{"compound": "SiGe", "space_group": "P-3m1", "system": "(11-20) surface plane, 4.0 Å thick hydrogen-passivated film", "method": "PBE", "ionization energy [eV]": 5.50}
{"compound": "Ti2PtZn", "space_group": "P4mm", "system": "(110) surface, 4.6 Å film", "method": "PBE", "surface energy [J/m2]": 1.45}
{"compound": "Ni₃Sn₂Bi₂", "space_group": "C2/m", "system": "(001) surface plane, 10.5 Å thick layer", "method": "vdW-DF", "theoretical band gap [eV]": 0.00}
{"compound": "SbInSeTe₂", "space_group": "R3m", "system": "nanosheet, 1 ML", "method": "PBE+D3(BJ)", "mean electron mass [m_e]": 0.25}
{"compound": "La2NCl3", "space_group": "Ibam", "system": "neutral Cl interstitial, 24-atom cell", "method": "PBEsol", "largest shift of a host atom [Å]": 2.861}
{"compound": "L10-ordered MnGa", "system": "(110) surface plane, 11.5 Å thick layer", "method": "PBE", "net moment [μB/atom]": 1.40}
{"compound": "HgZn₃S₄", "space_group": "Cm", "method": "SevenNet-0 (machine-learned potential)", "energy of formation [eV/atom]": -0.61}
{"compound": "PbSn2SSe2", "space_group": "P3m1", "system": "Bi substituting for Sn (next to 3 S and 3 Se), 25% Bi", "method": "r2SCAN", "remark": "doubtful", "net spin moment of the cell [μB]": 0.221, "largest spin moment on one atom [μB]": 0.022}